Computed values

Au6InAl2 (space group C2/c) by DFT (r2SCAN) -> net magnetic moment μ 0.0 μB per atom
tetragonal Sn7RhBa24O40 (space group I-4, no. 82) by DFT (r2SCAN) -> net magnetic moment μ 0.0 μB per atom
CaGaN (space group P4/nmm) by DFT (r2SCAN) -> net magnetic moment μ 0.0 μB per atom
orthorhombic In2AgI3 (space group Pnma, no. 62) by r2SCAN+rVV10 -> net magnetic moment μ 0.0 μB per atom
orthorhombic CoFe5 (space group Cmmm, no. 65) by DFT (r2SCAN) -> net magnetic moment μ 2.5 μB per atom
triclinic CaGe7P10 (space group P1, no. 1) by DFT (r2SCAN) -> net magnetic moment μ 0.0 μB per atom
monoclinic Mo8AgEu4Cs3O32 (space group C2, no. 5) by DFT (r2SCAN) (remark: the magnetic order is undecided) -> net magnetic moment μ 0.5 μB per atom
monoclinic GaPt11Ge24 (space group P2/m, no. 10) by DFT (r2SCAN) -> net magnetic moment μ 0.0 μB per atom
rhombohedral IrPt3Ag2Se8 (space group R-3m, no. 166) by r2SCAN+rVV10 -> net magnetic moment μ 0.0 μB per atom
monoclinic CuHf2As (space group P21/m, no. 11) by r2SCAN+rVV10 -> net magnetic moment μ 0.0 μB per atom
TlTaS3 (space group Pnma) by DFT (r2SCAN) -> net magnetic moment μ 0.0 μB per atom
thortveitite-type manganese pyrophosphate by r2SCAN+U -> net magnetic moment μ 0.0 μB per atom
Ta3C2 (space group Immm) by DFT (r2SCAN) -> net magnetic moment μ 0.0 μB per atom
cubic ordered In0.75Al0.25As (space group P-43m, no. 215) by r2SCAN+rVV10 -> net magnetic moment μ 0.0 μB per atom
orthorhombic SnTiO4 (space group Cmmm, no. 65) by r2SCAN+U -> net magnetic moment μ 0.0 μB per atom
Mg4Ga8Sn3SiN16 (space group I-4m2) by r2SCANh -> net magnetic moment μ 0.0 μB per atom
lithium niobate-type zinc metagermanate by DFT (r2SCAN) -> net magnetic moment μ 0.0 μB per atom
Hf2S (space group P63/mmc) by r2SCAN+rVV10 -> net magnetic moment μ 0.0 μB per atom
orthorhombic ReV3In12O28 (space group Imm2, no. 44) by DFT (r2SCAN) -> net magnetic moment μ 0.0 μB per atom
orthorhombic AlZr2Si2 (space group Immm, no. 71) by DFT (r2SCAN) -> net magnetic moment μ 0.0 μB per atom
LuZn3N3 (space group P63/mmc) by DFT (r2SCAN) -> net magnetic moment μ 0.0 μB per atom
LuBi15Zr8O40 (space group P1) by r2SCANh -> net magnetic moment μ 0.0 μB per atom
rhombohedral Ni3Sr (space group R-3m, no. 166) by DFT (r2SCAN) (remark: the magnetic order is undecided) -> net magnetic moment μ 0.3 μB per atom
Bi3AsTe6 (space group R3m) by DFT (r2SCAN) -> net magnetic moment μ 0.0 μB per atom
hexagonal SnTi3C2 (space group P63/mmc, no. 194) by DFT-LDA -> net magnetic moment μ 0.0 μB per atom
orthorhombic nickel orthosilicate (space group Pnma, no. 62) by r2SCAN+U -> net magnetic moment μ 0.0 μB per atom
tetragonal ordered Hf0.5Ti0.5Al3 (space group P4/mmm, no. 123) by DFT (r2SCAN) -> net magnetic moment μ 0.0 μB per atom
cubic Tb2Pb2O7 (space group Fd-3m, no. 227) by DFT (r2SCAN) (remark: 4f moments left out) -> net magnetic moment μ 0.0 μB per atom
kesterite SnZnCuAgSe4 by DFT (r2SCAN) -> net magnetic moment μ 0.0 μB per atom
rhombohedral Ni4SrO8 (space group R-3m, no. 166) by r2SCAN+U -> net magnetic moment μ 0.0 μB per atom
V6IrGa (space group Pm-3) by DFT (r2SCAN) -> net magnetic moment μ 0.0 μB per atom
NbPdTe5 (space group Pnma) by r2SCAN+rVV10 -> net magnetic moment μ 0.0 μB per atom